Computed values

HSE06 predicts that the Hf-Mg pair (Hf_Al–Mg_Al) in w-aluminum nitride (ground-state structure at each charge state q) (remark: its two charges lie on unlike sites or axes; not checked against measurements) has an ε(1+/0) − Ev of 0.24 eV, a pressure derivative of the (+1/0) level position above the valence-band maximum of -6 meV/GPa and a d(EC − ET)/dp, +1/0 level of 49 meV/GPa.

r²SCAN gives substitutional Pt solute on the Zr site at the (0001) deformation fault (I2) in Zr (zirconium) (space group P6₃/mmc, hexagonal) (remark: this method missed its lab check) a change in fault energy per 1% of sites, estimated for a dilute random solid solution of -12.6 mJ/m².

r²SCAN predicts that the Mn_Ru-N_i pair in Ru (ruthenium metal) (space group P6₃/mmc, hexagonal) (96-site supercell, pair separation 4.26 Å, 1 common host neighbor, N coordinated by 6 Ru) has a shortest N-Ru interatomic distance of 2.00 Å.

DD-PBE0 on HSE06 geometries gives the Fe-Sn pair (Fe_Ga–Sn_Ga) in monoclinic gallium(III) oxide (charge +1, spin 5/2, on the Ga site with 6 O at a mean 2.00 Å and the Ga site with 6 O at a mean 2.00 Å, about C1 symmetry, nucleus: O with 2 Ga at 1.84 to 1.94 Å and 1 Fe at 1.96 Å, 1.96 Å from the atom with the most spin) an isotropic part of the ¹⁷O hyperfine tensor of -13.1 MHz, an anisotropic ¹⁷O hyperfine coupling constant b (A∥ = a + 2b) of -2.54 MHz, a ¹⁷O quadrupole coupling constant of 4.50 MHz and a spin density integrated over the atom's Voronoi cell of 0.135 electrons.

ωB97M-V/SMD//B3LYP-D4 gives the intermediate in the aqueous oxidation of the Si-Si bond of Si(OH)3-SiF3 (a cluster model of silicon) by peracetic acid (3 further explicit waters, etchant at 1 mol/L, multistep oxidation; at this point: with the bond whole) a Si-Si Wiberg bond order (bond to the leaving group) of 0.77, an intrinsic atomic orbital partial charge on the central silicon atom of 1.46 e and an IAO-derived partial atomic charge on the Si being displaced of 1.57 e.

rev-vdW-DF2 gives SiH₃Cl* dissociation to SiH₃* + Cl* on the (111) face of Si-terminated CoSi₂ carrying 0.7 diisopropyl-diazabutadiene per nm² (1.49 nm² cell, iPr-dad: 1,4-diisopropyl-1,4-diazabutadiene) (remark: not checked against measurements) a reaction energy relative to isolated adsorbed species, without coadsorbate interactions of -0.84 eV.

PBEsol ΔSCF on r2SCAN+rVV10 geometries predicts that a C atom (in a molecule with no bond to the surface; bonded to 3 H and N; one of 4 alike) of intact adsorbed Mo(NtBu)2(NMe2)2 on NH₂/NH-terminated β-Si₃N₄(0001) with 6.0 NH₂ nm⁻² and 6.0 NH nm⁻² (adsorbate coverage of 0.67 per nm²) (remark: its lab check passed, but had no case like this) has a C 1s core ionization energy (relative to the vacuum level of the surface with no adsorbate, calibrated using one experimental peak) of 289.81 eV.

r2SCAN on HSE06 geometries predicts that the F-Mg pair (F_C–Mg_Si) in 4H-silicon carbide (space group P6₃mc, hexagonal) (4H polytype, charge 0, spin 1/2, on the hexagonal site of C and the quasi-cubic site of Si, about C1 symmetry, nucleus: Mg with 1 F at 2.06 Å and 3 C at 2.06 to 2.07 Å, part of the defect, 3.26 Å from the atom with the most spin) (remark: this charge is never the stable one) has a ²⁵Mg quadrupolar coupling constant CQ of 22.3 MHz and a spin density integrated over the atom's Voronoi cell of 0.026 electrons.

PBE0-D3(BJ)//ωB97X-D3(BJ) predicts that the gas-phase dissociation SbCl2(NHtBu) → SbCl2 + NHtBu (remark: not checked against measurements) has a D_0 of 2.62 eV.

rev-vdW-DF2//r2SCAN+rVV10 gives the reaction Bi (adatom) + Si (top layer) → Bi (top layer) + Si (adatom) (an adatom's exchange into the top layer) on bare Si(001)-(2×1) surface, biaxial strain −3.0% (slab model with a 2.22 nm² lateral cell) (remark: not checked against measurements) a barrier height of 1.07 eV and an Ea,rev of 1.11 eV.

binary-encounter-Bethe (BEB) theory on Hartree-Fock orbitals with an ωB97M-V threshold predicts that gaseous PH2Et (name: ethylphosphine) (remark: this method missed its lab check) has a total electron-impact ionization cross section at the peak of 9.85 Å².

r²SCAN predicts that near-interface V_O, SiO₂ on Si-strained Si₀.₇₅Ge₀.₂₅(001) (5.7 Å into the amorphous SiO2 from interface 1, total charge 0, reaction: Si-Si + HF → Si-F + H-Si) (remark: one path at one site in one model; the reactants have a lower arrangement; only H's modes are counted; not checked against measurements) has a zero-point energy contribution to the forward reaction barrier for hydrogen (¹H) of -0.155 eV, a ZPE correction to the forward barrier (D) of -0.110 eV, a change in reverse barrier height due to zero-point energy, H case of -0.110 eV, a zero-point energy correction to the reverse barrier for deuterium of -0.078 eV, a ZPE correction to the reaction energy (H) of -0.045 eV and a ZPE correction to the reaction energy (D) of -0.032 eV.

HSE06 predicts that N on Si's site with added H near the interface of SiO2 on Si(001) (model 2) (0.8 Å into the amorphous SiO2 from interface 1) (remark: one site in one model; a metastable level; includes a wider rearrangement of the stack; its rebonding leaves an atom further out short of a bond; its depth differs with its charge; this method missed its lab check) has a (+2/+1) charge transition level above the Si VBM of 0.08 eV.

PBE0-D3(BJ)//ωB97X-D3(BJ) gives the gas-phase dissociative electron attachment e⁻ + Nb(CF3)Cl4 → Nb(CF3)Cl3⁻ + Cl (remark: not checked against measurements) a thermochemical onset at 0 K of 0.21 eV.

detailed balance with unit sticking on optB88-vdW//rev-vdW-DF2 predicts that Ni(dmap)2 adsorbed on Al-terminated Ni2Al3(10-11) (dmap: 1-dimethylamino-2-propoxide) (remark: the same calculation in rev-vdW-DF2 missed its lab check on binding energies) has a log10(k_des/s⁻¹) at 200 °C of -40.0, a log10(k_des/s⁻¹) at 300 °C of -29.8 and a log10(k_des/s⁻¹) at 400 °C of -22.6.

LAK on r2SCAN geometries predicts that AlN (P63mc) with Ga on 2.78% of the Al sites (1.3×10²¹ cm⁻³) (periodic array of neutral dopants, at the undoped r2SCAN lattice, no spin-orbit coupling) (remark: not checked against measurements) has a VBM energy of the doped crystal relative to the pristine VBM, after alignment at the host cores of 0.016 eV, an unfolded spectral weight of the valence band maximum of 99 %, a Ga share of the VB edge of 1.1 %, a doping-induced conduction band edge shift (aligned at the host cores) of -0.068 eV, a conduction-band-edge spectral weight after doping of 99 % and a CBM weight on Ga of 3.8 %.

harmonic transition-state theory on rev-vdW-DF2 predicts that the reaction Al(CH3)3* → Al(CH3)2* + CH3* on Al/Sc-terminated Al3Sc(111) precovered with 2.5 Me-amd per nm² (2.03 nm² cell, Me-amd: N,N'-dimethylacetamidinate) (remark: this method missed its lab check on clean surfaces' barriers; the layer rearranges into a higher form than its reference, and a lower one may exist; the barrier may be too high, as the path starts above the reactants' lowest state; the surface itself rearranges) has a log10 of the forward rate constant in s⁻¹ at 200 °C of 4.1, a log10 of the forward rate constant in s⁻¹ at 300 °C of 5.4 and a log10 of the forward rate constant in s⁻¹ at 400 °C of 6.4.

rev-vdW-DF2 predicts that the band of the bend of OH bonded to three Al (the higher in wavenumber of 2 such; 3 modes per cell) at the reacting site before the step O-H* + SiMe3(NMe2) → O-SiMe3* + HNMe2 on hydroxyl-covered α-Al₂O₃(1-102) with terminal OH at 4.1/nm² and bridge-bonded OH at 4.1/nm² (computational cell 1.2 nm² in area) (remark: not checked against measurements) has an IR intensity per cell with the field normal to the surface of 5.0 km/mol.

r²SCAN predicts that an O atom (bonded to 1 Ga and 2 Zn; 3.93 Å from the defect) at interstitial H (charge +1; as a hydroxyl; nearest metals Ga at 2.4 Å, Zn at 2.5 Å, Zn at 2.5 Å, Zn at 2.7 Å and Zn at 2.7 Å) in amorphous Ga-Zn-O with Ga:Zn = 1:2 (remark: not checked against measurements; a learned potential made the glass; includes a lasting rearrangement of the glass; without the cell's charged background, about 0.2 eV higher per unit of positive charge; with the core hole its sign may differ) has an initial-state O 1s core-level binding energy shift relative to the O average in the defect-free film of -0.08 eV and an initial-state O 1s core-level shift (CLS) from the same atom's binding energy in the pristine structure of -0.04 eV.

r2SCAN-D4/SMD//B3LYP-D4 with no outer waters predicts that the aqueous conversion of [Sb(C6H4O7)(H2O)2]⁻ (roughly square pyramidal, singlet, ligand bound by 1 alcohol O and 2 carboxyl O) to [Sb(C6H5O7)(OH)(H2O)]⁻ (square pyramidal, singlet, ligand bound by 1 alcohol O and 2 carboxyl O, protonated at carboxyl O) (balanced by liquid water; ligand, in any protonation state: citrate) (remark: not checked against measurements) has a standard Gibbs energy change at 25 °C of -4.0 kJ mol⁻¹.

PBEsol ΔSCF on r2SCAN+rVV10 geometries gives an F atom (bonded to Si of the surface) of adsorbed atomic F on Si(100)-(2×1):H with H–Si–Si–H dimers (adsorbate coverage of 0.85 per nm²) (remark: its lab check passed, but had no case like this; a bond of the surface opens) a F 1s core ionization energy (relative to the vacuum level of the surface with no adsorbate, calibrated using one experimental peak) of 690.12 eV.

HSE06 gives substitutional S replacing the dangling-bond N of the Ga3 back-bonded site near the Al₂O₃–GaN(0001) interface (interface 2 (Al₂O₃ on N-polar GaN(000-1)), 1.3 Å into the GaN) (remark: one site in one model; not checked against measurements) a passivation reaction energy (negative if exothermic) exchanging atoms with orthorhombic S8 and N2 molecules (Fermi level at mid-gap of GaN) of -1.85 eV.

r²SCAN predicts that an O atom (bonded to 4 In; 3.25 Å from the defect) at an O vacancy holding two H (charge 0; as two H on metals; the missing O was bonded to 3 In; nearest metals In at 2.1 Å, In at 2.2 Å, In at 2.2 Å, In at 3.0 Å and In at 3.4 Å) in amorphous In-Ga-Zn-O (In:Ga:Zn = 4:1:1) (remark: not checked against measurements; a learned potential made the glass; with the core hole its sign may differ) has an initial-state O 1s core-level binding energy shift relative to the O average in the defect-free film of -0.11 eV and an initial-state O 1s core-level shift (CLS) from the same atom's binding energy in the pristine structure of 0.02 eV.

r²SCAN predicts that Ge-substituted GaP (F-43m, Ga-site dopant fraction 6.25%, dopant concentration 1.5×10²¹ cm⁻³) (periodically repeated neutral dopants, lattice constants fixed at the undoped r2SCAN values, no SOC) (remark: not checked against measurements; the sampled k-points may miss some valleys) has a Fermi energy EF above the conduction-band minimum (CBM) of 0.189 eV.